According to MACE-MPA-0 (machine-learned potential), Zr2O2TeS (P2_1, no. 4) has a Hill-averaged shear modulus GH of 32.44 GPa, a VRH Young's modulus of 88.79 GPa, a highest phonon frequency at q = 0 for the cell used in the calculation of 475.1 cm^-1, a ΔE_mix vs. P213 ZrOS and P213 ZrOTe of 38.64 meV per atom, a Hill-averaged Poisson ratio of 0.369 and a longitudinal sound velocity vl (polycrystalline) of 5.035 km/s. According to MACE-MPA-0+D3(BJ) (machine-learned potential), ScIn3O6 (R3, no. 146) has a Hill-averaged shear modulus GH of 66.20 GPa, a VRH Young's modulus of 174.9 GPa, a C11 of 274.3 GPa, a C12 of 141.7 GPa, a C13 of 110.0 GPa and a C33 of 214.8 GPa.